DFT results

crystal & symmetry & system & theory & result \\
\hline
α-quartz SiO$_{2}$ & No. 154 & $\mathrm{Cr_{Si}}$ center, charge +1, spin 1/2, about C2 symmetry, nucleus: O with 2 Si at 1.60 to 1.62 Å, 3.98 Å from the atom with the most spin, mean of 2 alike & PBEsol on HSE06 geometries & ¹⁷O hyperfine coupling (A$_{xx}$ + A$_{yy}$ + A$_{zz}$)/3 -1.30 MHz; anisotropic ¹⁷O hyperfine coupling constant b (A∥ = a + 2b) 0.30 MHz; oxygen-17 quadrupole coupling constant (QCC) -5.06 MHz; Voronoi atomic spin population ρ -0.001 electrons \\
baddeleyite-type HfO$_{2}$ & - & ($\mathrm{O_{i}}$ + $\mathrm{Si_{Hf}}$) complex, charge +1, spin 1/2, about C1 symmetry, nucleus: O with 1 Si at 1.77 Å and 2 Hf at 2.08 to 2.18 Å, 2.28 Å from the atom with the most spin & HSE06 & ¹⁷O hyperfine coupling (A$_{xx}$ + A$_{yy}$ + A$_{zz}$)/3 -16.3 MHz; anisotropic ¹⁷O hyperfine coupling constant b (A∥ = a + 2b) -14.7 MHz; oxygen-17 quadrupole coupling constant (QCC) -3.19 MHz; η 0.14; Voronoi atomic spin population ρ 0.083 electrons; s-orbital spin population in the atom's PAW sphere 0.003 electrons \\